Relaxed structures from a DFT study of P on In's site in InP (F-43m)

They can include metastable forms and reference structures, such as a clean host or a free molecule. Learned potentials proposed many of the starting structures, and made any amorphous part.

A periodic cell (In107P109, charge +1, net moment 1 μB), relaxed in HSE06:
216
Lattice="0 0 17.7201 0 17.7203 0 -17.7203 0 0" pbc="T T T"
In -11.843 5.878 0.002
In -14.766 8.854 -0.001
In -8.859 8.86 0.002
In -17.706 11.8 0.014
In -11.805 11.807 0.006
In -5.878 11.844 0.002
In -14.74 14.74 0.023
In -11.8 17.708 0.013
P -16.956 16.956 0.764
P -16.318 1.299 1.403
P -4.414 1.508 1.433
P -1.509 4.413 1.433
P -1.301 16.319 1.401
P -10.332 1.477 1.477
P -13.347 4.371 1.46
P -7.382 4.43 1.473
P -16.248 7.379 1.474
P -10.349 7.366 1.468
P -4.431 7.381 1.473
P -13.285 10.325 1.479
P -7.368 10.348 1.468
P -1.478 10.331 1.478
P -16.231 13.266 1.49
P -10.326 13.284 1.479
P -4.372 13.346 1.459
P -13.267 16.23 1.49
P -7.379 16.248 1.473
In -2.91 0.068 2.892
In -11.82 2.949 2.945
In -0.068 2.91 2.891
In -5.894 2.953 2.935
In -14.779 5.889 2.94
In -8.861 5.905 2.947
In -2.951 5.895 2.935
In -5.903 8.862 2.947
In -2.947 11.822 2.945
In -5.888 14.78 2.941
In -8.853 0.002 2.952
In -11.811 8.848 2.954
In 0 8.855 2.952
In -14.755 11.796 2.963
In -8.846 11.812 2.954
In -17.696 14.743 2.978
In -11.794 14.757 2.963
In -14.74 17.697 2.98
P -13.28 1.475 4.441
P -7.372 1.478 4.422
P -1.47 1.469 4.449
P -16.262 4.37 4.374
P -10.342 4.425 4.421
P -4.43 4.429 4.425
P -13.299 7.364 4.423
P -7.385 7.385 4.423
P -1.478 7.372 4.422
P -16.242 10.325 4.436
P -10.335 10.333 4.427
P -4.425 10.342 4.421
P -13.284 13.283 4.437
P -7.366 13.298 4.423
P -1.476 13.28 4.44
P -10.326 16.242 4.436
P -4.372 16.262 4.374
P -16.231 16.23 4.455
In -14.775 2.948 5.899
In -8.859 2.95 5.897
In -2.959 2.959 5.907
In -17.718 5.878 5.875
In -11.816 5.9 5.904
In -5.907 5.909 5.899
In -14.765 8.848 5.907
In -8.859 8.86 5.905
In -2.948 8.861 5.897
In -17.712 11.808 5.912
In -11.808 11.809 5.911
In -5.899 11.817 5.904
In -14.755 14.757 5.925
In -8.846 14.767 5.908
In -2.947 14.776 5.898
In -17.706 17.706 5.92
In -11.805 17.714 5.913
In -5.878 17.718 5.876
P -16.244 1.477 7.39
P -10.336 1.476 7.386
P -4.429 1.474 7.38
P -13.301 4.424 7.379
P -7.389 4.432 7.375
P -1.476 4.428 7.381
P -16.253 7.366 7.372
P -10.343 7.382 7.379
P -4.432 7.389 7.375
P -13.295 10.333 7.387
P -7.384 10.341 7.379
P -1.477 10.335 7.385
P -16.242 13.284 7.395
P -10.335 13.293 7.387
P -4.425 13.299 7.378
P -13.285 16.242 7.395
P -1.478 16.243 7.39
P -7.368 16.252 7.372
In -2.954 5.915 8.85
In -14.766 0.001 8.866
In -2.952 0.006 8.864
In -11.822 2.949 8.861
In -5.914 2.954 8.85
In -0.005 2.952 8.864
In -14.773 5.904 8.859
In -8.865 5.908 8.855
In -17.718 8.861 8.859
In -11.815 8.859 8.861
In -5.907 8.866 8.855
In -14.765 11.813 8.872
In -8.858 11.816 8.861
In -2.948 11.824 8.859
In -11.811 14.767 8.873
In -5.903 14.773 8.858
In 0 14.768 8.865
In -8.859 17.719 8.86
P -13.301 1.477 10.35
P -7.386 1.477 10.335
P -1.482 1.48 10.344
P -16.25 4.429 10.341
P -10.347 4.431 10.332
P -4.44 4.439 10.322
P -13.299 7.383 10.337
P -7.391 7.39 10.33
P -1.478 7.385 10.335
P -10.343 10.341 10.338
P -4.432 10.346 10.331
P -7.385 13.297 10.336
P -1.478 13.299 10.349
P -16.248 16.247 10.342
P -4.431 16.248 10.34
P -16.253 10.348 10.355
P -13.299 13.298 10.356
P -10.349 16.252 10.354
In -5.902 0.01 11.815
In -0.002 0.003 11.822
In -14.784 2.951 11.826
In -8.868 2.955 11.805
In -2.968 2.97 11.807
In -11.821 5.907 11.813
In -5.913 5.915 11.805
In -0.009 5.904 11.816
In -14.773 8.861 11.816
In -8.865 8.865 11.812
In -2.954 8.87 11.805
In -17.718 11.845 11.842
In -11.816 11.816 11.82
In -5.907 11.822 11.812
In -14.779 14.781 11.831
In -8.86 14.773 11.815
In -2.951 14.785 11.825
In -11.843 17.718 11.842
P -16.29 1.506 13.308
P -10.341 1.475 13.292
P -4.437 1.489 13.285
P -13.298 4.428 13.292
P -7.4 4.439 13.281
P -1.492 4.434 13.286
P -16.25 7.38 13.292
P -10.347 7.388 13.289
P -4.44 7.398 13.282
P -13.301 10.341 13.296
P -7.389 10.346 13.288
P -1.475 10.34 13.292
P -10.342 13.299 13.295
P -4.43 13.296 13.291
P -7.382 16.248 13.29
P -13.347 16.261 13.349
P -1.509 16.287 13.307
P -16.262 13.347 13.35
In -5.91 2.971 14.749
In -8.855 0.007 14.766
In -14.828 0.067 14.81
In -2.895 0.133 14.821
In -0.131 2.897 14.823
In -11.811 2.959 14.761
In -14.784 5.894 14.769
In -8.868 5.915 14.766
In -2.968 5.913 14.751
In -11.822 8.86 14.771
In -5.914 8.87 14.766
In -0.005 8.856 14.768
In -14.775 11.821 14.772
In -8.859 11.823 14.77
In -2.959 11.813 14.761
In -11.82 14.776 14.771
In -5.893 14.786 14.767
In -0.068 14.829 14.81
P -7.377 1.482 16.239
P -16.29 4.412 16.214
P -10.341 4.429 16.245
P -4.437 4.435 16.231
P -13.301 7.37 16.243
P -7.386 7.386 16.243
P -1.482 7.376 16.24
P -16.244 10.33 16.244
P -10.336 10.334 16.244
P -4.429 10.34 16.246
P -13.28 13.279 16.245
P -7.372 13.299 16.243
P -10.332 16.243 16.243
P -4.414 16.288 16.213
P -13.273 1.47 16.25
P -1.47 13.272 16.251
P -1.336 1.333 16.387
P -16.318 16.317 16.42
In -2.895 2.899 17.588
In -5.896 0.005 17.715
In -14.828 2.91 17.653
In -8.855 2.954 17.713
In -5.902 5.905 17.711
In -0.002 5.898 17.717
In -2.952 8.856 17.715
In -8.853 14.769 17.718
In -2.91 14.828 17.652

A periodic cell (In107P109), relaxed in HSE06:
216
Lattice="0 0 17.7201 0 17.7203 0 -17.7203 0 0" pbc="T T T"
In -11.831 0.006 0.004
In -2.872 2.869 0.037
In -8.868 2.951 0.002
In -17.715 5.894 0.006
In -11.778 5.942 0.005
In -14.768 8.853 0.002
In -14.851 14.841 0.026
In -14.727 2.999 0.11
P -1.439 16.283 1.214
P -10.346 1.482 1.481
P -4.442 1.461 1.462
P -7.38 4.425 1.473
P -1.442 4.405 1.495
P -13.223 4.499 1.509
P -16.238 7.377 1.482
P -10.31 7.411 1.485
P -4.424 7.372 1.476
P -13.295 10.342 1.473
P -7.38 10.343 1.478
P -1.48 10.328 1.474
P -16.26 13.28 1.46
P -10.352 13.301 1.475
P -4.439 13.282 1.466
P -7.393 16.241 1.474
P -13.327 16.282 1.489
P -16.17 1.581 1.551
In -2.879 0.03 2.87
In -2.94 5.89 2.943
In -5.897 8.862 2.947
In -8.861 11.827 2.946
In -2.945 11.823 2.942
In -17.694 14.841 2.869
In -11.838 14.786 2.939
In -5.897 14.777 2.942
In -8.869 0.003 2.951
In -14.744 0.12 2.977
In -17.61 2.999 2.994
In -11.795 2.977 2.976
In -5.905 2.952 2.952
In -14.743 5.929 2.977
In -8.843 5.917 2.955
In -17.718 8.853 2.952
In -11.803 8.879 2.955
In -14.77 11.816 2.951
P -7.38 1.473 4.425
P -1.441 1.493 4.397
P -10.309 4.447 4.448
P -4.425 4.425 4.424
P -13.272 7.413 4.448
P -7.368 7.392 4.434
P -1.476 7.378 4.428
P -16.248 10.342 4.425
P -4.42 10.345 4.422
P -10.329 10.354 4.434
P -13.297 13.298 4.423
P -7.376 13.302 4.421
P -1.46 13.349 4.366
P -10.345 16.246 4.425
P -16.231 16.282 4.393
P -4.371 16.262 4.365
P -13.232 1.507 4.489
P -16.212 4.499 4.498
In -17.716 0.006 5.89
In -11.784 0.007 5.936
In -2.939 2.941 5.885
In -14.744 2.977 5.926
In -8.843 2.955 5.918
In -17.715 5.942 5.942
In -11.803 5.918 5.918
In -5.895 5.906 5.907
In -14.765 8.879 5.917
In -8.855 8.866 5.906
In -2.951 8.86 5.898
In -11.816 11.827 5.905
In -5.906 11.816 5.895
In -0.004 11.845 5.873
In -14.781 14.786 5.882
In -8.862 14.772 5.896
In -2.943 14.778 5.883
In -5.875 17.716 5.872
P -16.24 1.482 7.374
P -10.312 1.483 7.408
P -4.422 1.476 7.37
P -13.273 4.447 7.411
P -7.368 4.433 7.393
P -1.477 4.426 7.377
P -16.236 7.411 7.41
P -10.327 7.394 7.394
P -4.42 7.382 7.384
P -7.379 10.342 7.381
P -1.469 10.347 7.362
P -13.287 10.354 7.391
P -16.245 13.301 7.368
P -10.338 13.302 7.382
P -4.424 13.298 7.362
P -13.296 16.246 7.375
P -1.473 16.248 7.371
P -7.375 16.252 7.36
In -2.959 11.806 8.839
In -5.916 14.763 8.838
In -0.005 14.766 8.848
In -2.954 17.717 8.849
In -14.77 0.003 8.851
In -5.895 2.946 8.862
In -17.718 2.951 8.852
In -11.803 2.955 8.877
In -14.765 5.917 8.877
In -8.855 5.906 8.866
In -2.95 5.895 8.861
In -11.815 8.866 8.865
In -5.907 8.854 8.855
In -0.006 8.872 8.873
In -14.774 11.827 8.859
In -8.867 11.814 8.854
In -11.825 14.772 8.858
In -8.848 17.715 8.872
P -13.296 1.473 10.34
P -7.376 1.476 10.345
P -1.48 1.474 10.328
P -16.248 4.425 10.34
P -4.418 4.419 10.347
P -7.378 7.38 10.343
P -1.469 7.359 10.347
P -16.242 10.343 10.34
P -10.339 10.342 10.342
P -4.429 10.328 10.329
P -13.3 13.302 10.344
P -7.392 13.292 10.328
P -1.481 13.277 10.316
P -16.246 16.241 10.327
P -4.444 16.241 10.316
P -10.36 16.252 10.346
P -10.328 4.433 10.353
P -13.286 7.392 10.352
In -8.858 2.946 11.826
In -2.942 2.941 11.827
In -14.768 2.952 11.815
In -11.814 5.906 11.825
In -5.904 5.894 11.816
In -0.003 5.871 11.847
In -2.958 8.837 11.805
In -14.773 8.862 11.823
In -8.866 8.854 11.813
In -11.825 11.816 11.814
In -5.922 11.798 11.798
In -0.011 11.806 11.806
In -2.984 14.738 11.771
In -14.779 14.777 11.823
In -8.882 14.763 11.804
In -11.848 17.716 11.845
In -5.908 17.71 11.812
In -0.013 17.707 11.794
P -1.506 16.213 13.237
P -16.259 1.461 13.279
P -10.351 1.476 13.298
P -4.427 1.462 13.293
P -13.296 4.425 13.296
P -7.373 4.419 13.302
P -16.245 7.372 13.297
P -10.336 7.382 13.3
P -4.422 7.36 13.298
P -13.298 10.345 13.3
P -7.391 10.328 13.292
P -1.481 10.316 13.275
P -16.254 13.282 13.281
P -10.359 13.298 13.296
P -4.448 13.273 13.272
P -7.404 16.241 13.276
P -13.355 16.262 13.349
P -1.455 4.362 13.355
In -2.984 11.77 14.736
In -5.949 14.738 14.736
In -0.077 14.715 14.716
In -2.987 17.641 14.733
In -14.851 0.03 14.841
In -17.683 2.869 14.848
In -11.835 2.941 14.782
In -5.893 2.941 14.778
In -14.777 5.89 14.78
In -8.86 5.895 14.77
In -2.942 5.882 14.779
In -5.915 8.837 14.762
In -0.004 8.85 14.765
In -11.822 8.86 14.77
In -14.778 11.823 14.775
In -8.881 11.806 14.762
In -11.837 14.778 14.777
In -8.872 17.717 14.766
P -7.393 1.474 16.24
P -10.344 4.426 16.244
P -13.292 7.378 16.244
P -1.473 7.373 16.248
P -16.246 10.328 16.24
P -4.445 10.316 16.239
P -1.508 13.235 16.212
P -7.404 13.277 16.239
P -10.349 16.248 16.247
P -4.483 16.213 16.214
P -1.413 1.21 16.307
P -13.323 1.493 16.279
P -16.225 4.405 16.278
P -4.366 4.362 16.265
P -7.373 7.359 16.252
P -10.358 10.347 16.251
P -13.355 13.349 16.26
P -16.506 16.283 16.28
In -3.004 14.716 17.643
P -0.088 17.603 17.631
In -5.873 5.871 17.717
In -2.955 8.85 17.716
In -8.847 8.872 17.714
In -11.847 11.845 17.716
In -5.914 11.806 17.709
In -0.014 11.795 17.707
In -8.872 14.766 17.715
In -5.926 17.707 17.707
